the reaction Ru(PF3)5(g) + 15 HCOOH(g) → Ru(s) + 15 CO2(g) + 5 PH3(g) + 15 HF(g) | r²SCAN+rVV10//rev-vdW-DF2 (remark: this method missed its lab check, putting depositions too far uphill) | electronic reaction energy 11.57 eV | reaction free energy with each gas at 1 bar (200 °C) -2.58 eV | reaction free energy with each gas at 1 bar (300 °C) -5.12 eV | reaction free energy with each gas at 1 bar (400 °C) -7.68 eV
reaction Mo(C6H6)2(g) + 4 O3(g) → Mo(s) + C6H6(g) + 6 CO2(g) + 3 H2(g) | optB88-vdW//rev-vdW-DF2 (remark: this method missed its lab check, putting depositions too far uphill) | electronic reaction energy -30.72 eV | reaction free energy with each gas at 1 bar (200 °C) -34.20 eV | reaction free energy with each gas at 1 bar (300 °C) -34.86 eV | reaction free energy with each gas at 1 bar (400 °C) -35.52 eV